[B3LYP-D4/C-PCM with 12 explicit outer waters] aqueous [TiF(H2O)5]²⁺, octahedral, doublet: Ti–F bond length (avg.) = 1.840 Å, mean Ti–O(aqua) distance = 2.108 Å, hydrogen-bond number N_HB (donor: solute, acceptor: outer waters) = 10, number of hydrogen bonds accepted from outer-sphere water molecules = 0.00
[B3LYP-D4/C-PCM with 12 explicit outer waters] [TiF₃(OH)(H₂O)₂] in aqueous solution, octahedral, spin multiplicity 1: Ti–F bond length (avg.) = 1.845 Å, average titanium–hydroxide bond distance = 1.777 Å, mean Ti–O(aqua) distance = 2.274 Å, hydrogen-bond number N_HB (donor: solute, acceptor: outer waters) = 5, number of hydrogen bonds accepted from outer-sphere water molecules = 5